Simulation summary

## Gd2CN2O2 (space group P-3m1), +0.75% biaxial strain in the (0001) plane
PBEsol results
remark: doubtful
mean electron effective mass: 6.89 electron masses

## Ga₅Al₃P₈ (space group R3m, #160)
r2SCAN results
mean electron effective mass: 0.40 electron masses

## AuCl₃ (auric chloride) (space group P2₁/c, #14), pressure: 8 GPa
r2SCAN+D3(BJ) results
mean electron effective mass: 1.48 electron masses

## ScIn₃AlN₅ (space group Imm2, #44)
PBEsol results
mean electron effective mass: 0.12 electron masses

## Mg₃HgZnSe₅ (space group R3m, #160)
r2SCAN results
mean electron effective mass: 0.14 electron masses

## SeO₂ (selenious anhydride) (space group Pmc2₁, #26), -2% equibiaxial strain in (010)
r2SCAN+D3(BJ) results
mean electron effective mass: 1.47 electron masses

## FrCsMnF5 (space group Pmmm)
r2SCAN+rVV10 results
remark: doubtful
mean electron effective mass: 7.56 electron masses

## SnSi₅ (space group R32, #155)
r2SCAN results
mean electron effective mass: 0.27 electron masses

## LuSF (space group R3̄m, #166)
r2SCAN results
mean electron effective mass: 0.55 electron masses

## CaOF (space group C2/m, #12)
LAK results
mean electron effective mass: 1.23 electron masses

## RbKCu₂C₄ (space group P4̄m2, #115), pressure: 6 GPa
MGGAC results
mean electron effective mass: 0.29 electron masses

## SrSn3Ti4O12 (space group Amm2), at 16 GPa
PBEsol results
mean electron effective mass: 0.78 electron masses

## Be2ZnS2Se (space group Cmc21)
r2SCAN results
mean electron effective mass: 0.42 electron masses

## Al₂SbAs (space group R3̄m, #166)
r2SCAN+D4 results
remark: doubtful: the gap is so narrow that the bands may be inverted
mean electron effective mass: 0.20 electron masses

## Mg₂TiO₄ (dimagnesium titanate) (space group P3̄m1, #164)
PBEsol results
remark: doubtful
mean electron effective mass: 0.84 electron masses

## B₆NP₅ (space group Pmm2, #25), -1.5% equibiaxial strain in (001)
r2SCAN results
remark: doubtful
mean electron effective mass: 0.36 electron masses

## Mg3Pb5S8 (space group R3m), on the lattice of Mg3Cd5S8
r2SCAN results
mean electron effective mass: 0.57 electron masses

## CsLi₂Cl₃ (space group P4̄m2, #115), lattice parameters set to CsLi₂Br₃ values
r2SCAN+SOC results
mean electron effective mass: 0.45 electron masses

## cubic PbTiO3 (space group Pm-3m)
r2SCAN results
remark: doubtful
mean electron effective mass: 0.72 electron masses

## Y₄S₃O₄ (space group Amm2, #38), pressure: 1.5 GPa
PBEsol results
mean electron effective mass: 0.33 electron masses

## chalcopyrite CuBSe₂, pressure: 6 GPa
PBEsol results
mean electron effective mass: 0.41 electron masses

## AuInS₂ (space group P4₂/m, #84), +1% equibiaxial strain in (001)
PBEsol results
remark: doubtful: it relaxed to a cell whose proportions differ from the given one's by over 8%
mean electron effective mass: 0.92 electron masses

## Ba4PbBr10 (space group I4/m)
HSE06 results
mean electron effective mass: 1.37 electron masses

## C₁₈H₁₀Cl₂ (space group P1̄, #2)
LDA results
remark: doubtful
mean electron effective mass: 5.21 electron masses

## ZrSnSe₂S₂ (space group P4̄, #81), pressure: 6 GPa
r2SCAN results
mean electron effective mass: 0.50 electron masses

## hexagonal strontium nickelate (space group P6₃/mmc, #194)
TASK results
mean electron effective mass: 1.55 electron masses

## C₂N₂S₂Se (space group Pnma, #62)
rVV10 results
mean electron effective mass: 0.75 electron masses

## C5H5FIN (space group P21/m), at 4.5 GPa
mBJ results
mean electron effective mass: 1.23 electron masses

## ZnTe (space group F-43m)
GLLB-SC results
mean electron effective mass: 0.09 electron masses
measured: electron mass 0.122 m_e (cubic)

## NaPuCO₅ (space group P6₃/mmc, #194), under biaxial strain of +3.6% in the (112̄0) plane, other dimensions fixed
PBEsol results
mean electron effective mass: 4.93 electron masses

## Sr3TiSnO7 (space group I4mm)
PBEsol results
mean electron effective mass: 0.64 electron masses

## C₆H₉N₃Te₂ (space group P2₁, #4)
LDA results
mean electron effective mass: 0.95 electron masses